Computed values

DFT-PBE predicts that V4SiSb2 [I4/mcm] has a cell parameter a of 9.875 Å and a c of 4.685 Å. r2SCAN+rVV10 predicts that cubic RbOs2S6 [Fd-3m, No. 227] has a cell volume per atom of 24 Å^3/atom. TPSS gives orthorhombic CoPdPt2Ni4 [Pmmm, No. 47] an average DOS within approximately ±0.2 eV of the Fermi level of 1.281 states/eV per atom, an electron spin polarization in an energy window around E_F of -64.93 % and a largest local spin magnetic moment μ_spin of 1.904 Bohr magnetons. DFT-PBE gives Al2NP [P3m1] an incompressibility of 111 GPa.